Computed values

Crystal & Symmetry & Case & Theory & CBM depth below vacuum [eV] \\
\hline
Sn3Se4 & C2/m & (110) surface, 3.8 Å film & DFT (PBEsol) & 4.56 \\